DFT results

Compound; Symmetry; System; Functional; Energy of formation [eV per atom]
Al4Zn4Pd8H; No. 99; no spin; r2SCAN meta-GGA; -0.6